[HSE] Sr8PtBi5 in I-4, neutral Bi-on-Sr antisite (3-fold site), 28-atom cell: density of states within about 0.4 eV of the Fermi level = 0.389 states/eV per atom